| Compound | System | Method | Remark | Result |
|---|---|---|---|---|
| α-cristobalite SiO2(101) surface with a single-silanol density of 4.9 nm⁻² | reaction O-GaMe2* + H2O → O-GaMe(OH)* + CH4 (co-reactant's ligand exchange; following O-H* + GaMe3 → O-GaMe2* + CH4; the grafted Ga is bonded to one O and one OH of the surface), surface cell area 1.63 nm² | transition-state theory on r2SCAN+rVV10 | this method missed its lab check on barriers | log10 of the rate of crossing the barrier in s⁻¹ (from the gas at 1 Torr, per free site, 200 °C) -0.8; log10 of the rate of crossing the barrier in s⁻¹ (from the gas at 1 Torr, per free site, 300 °C) -0.5; log10 of the rate of crossing the barrier in s⁻¹ (from the gas at 1 Torr, per free site, 400 °C) -0.2; log10 of the rate constant of crossing the barrier in s⁻¹ (from the adsorbed state, 100 °C) -2.1; log10 of the rate constant of crossing the barrier in s⁻¹ (from the adsorbed state, 200 °C) 0.8; log10 of the rate constant of crossing the barrier in s⁻¹ (from the adsorbed state, 300 °C) 2.6 |
| slab of Si(111) whose top-layer atoms are each capped with one H | etch step (*Si)GeF3 + HCl(g) → *SiH + GeClF3(g) (HCl breaking the last Ge-Si back bond), 1.15 nm² supercell | transition-state theory on HSE06-D3(BJ)//r2SCAN+rVV10 | r2SCAN+rVV10 missed its lab check on barriers; a lower path may exist | log10 of the rate of crossing the barrier in s⁻¹ (from the gas at 1 Torr, per free site, 25 °C) -28.1; log10 of the rate of crossing the barrier in s⁻¹ (from the gas at 1 Torr, per free site, 250 °C) -14.9; log10 of the rate of crossing the barrier in s⁻¹ (from the gas at 1 Torr, per free site, 600 °C) -7.8; log10 of the rate constant of crossing the barrier in s⁻¹ (from the adsorbed state, 25 °C) -23.0; log10 of the rate constant of crossing the barrier in s⁻¹ (from the adsorbed state, 250 °C) -8.2; log10 of the rate constant of crossing the barrier in s⁻¹ (from the adsorbed state, 600 °C) -0.3 |
| clean Ge(111)-2×2 with adatoms | reaction SiH3CH3(g) → SiH2CH3* + H* (dissociative adsorption; SiH2CH3 goes to the Ge rest atom and H to the Ge adatom) at an adatom and the nearest rest atom (bare Ge and bare Ge), 1.66 nm² cell | transition-state theory on rev-vdW-DF2//r2SCAN+rVV10 | r2SCAN+rVV10 missed its lab check on barriers; a lower path may exist | log10 of the rate of crossing the barrier in s⁻¹ (from the gas at 1 Torr, per free site, 300 °C) -4.1; log10 of the rate of crossing the barrier in s⁻¹ (from the gas at 1 Torr, per free site, 400 °C) -3.3; log10 of the rate of crossing the barrier in s⁻¹ (from the gas at 1 Torr, per free site, 500 °C) -2.6; log10 of the rate constant of crossing the barrier in s⁻¹ (from the adsorbed state, 300 °C) 3.7; log10 of the rate constant of crossing the barrier in s⁻¹ (from the adsorbed state, 400 °C) 4.8; log10 of the rate constant of crossing the barrier in s⁻¹ (from the adsorbed state, 500 °C) 5.6 |
| strained Si0.5Ge0.5(001)-(2×1):H, lattice-matched in plane to Si (−2.0%), with the reaction site excluded from the H coverage | reaction Ge2H6(g) → GeH3* + GeH3* (dissociative adsorption) at the two atoms of one dimer (bare Ge and bare Ge), surface cell area 2.36 nm² | transition-state theory on RPBE//r2SCAN+rVV10 | r2SCAN+rVV10 missed its lab check on barriers; one random arrangement of the alloy | log10 of the rate of crossing the barrier in s⁻¹ (from the gas at 1 Torr, per free site, 400 °C) -7.3; log10 of the rate of crossing the barrier in s⁻¹ (from the gas at 1 Torr, per free site, 600 °C) -5.2; log10 of the rate of crossing the barrier in s⁻¹ (from the gas at 1 Torr, per free site, 800 °C) -3.9; log10 of the rate of crossing the barrier in s⁻¹ (from the gas at 1 Torr, per free site, 1000 °C) -3.0 |
| am-Al2O3 with 7.2 F per nm² of surface | ligand transfer F* + SiHCl(CH3)2 → Cl* + SiHF(CH3)2, which hands Cl to a top Al atom (originally bonded to 2 O and 2 F), surface unit cell of 1.11 nm² | transition-state theory on HSE06-D3(BJ)//r2SCAN+rVV10 | r2SCAN+rVV10 missed its lab check on barriers; one patch of a glass that a learned potential made; the barrier may be largely the molecule's release from another site; the surface is metastable, as it has a lower form | log10 of the rate of crossing the barrier in s⁻¹ (from the gas at 1 Torr, per free site, 150 °C) -1.1; log10 of the rate of crossing the barrier in s⁻¹ (from the gas at 1 Torr, per free site, 250 °C) -0.9; log10 of the rate of crossing the barrier in s⁻¹ (from the gas at 1 Torr, per free site, 350 °C) -0.7; log10 of the rate constant of crossing the barrier in s⁻¹ (from the adsorbed state, 150 °C) 0.9; log10 of the rate constant of crossing the barrier in s⁻¹ (from the adsorbed state, 250 °C) 3.1; log10 of the rate constant of crossing the barrier in s⁻¹ (from the adsorbed state, 350 °C) 4.6 |
| fluorinated β-phase Ga2O3(010) with 11.6 F per square nanometre | ligand transfer F* + TiCl4 → Cl* + TiFCl3, which hands Cl to a top Ga atom (originally bonded to 3 F and 2 O; already with 1 Cl in place of as many F), surface unit cell of 1.37 nm² | transition-state theory on RPBE//r2SCAN+rVV10 | r2SCAN+rVV10 missed its lab check on barriers; a higher saddle may lie on the way; a lower path may exist; the surface is metastable, as it has a lower form | log10 of the rate of crossing the barrier in s⁻¹ (from the gas at 1 Torr, per free site, 150 °C) -16.6; log10 of the rate of crossing the barrier in s⁻¹ (from the gas at 1 Torr, per free site, 250 °C) -13.5; log10 of the rate of crossing the barrier in s⁻¹ (from the gas at 1 Torr, per free site, 350 °C) -11.4 |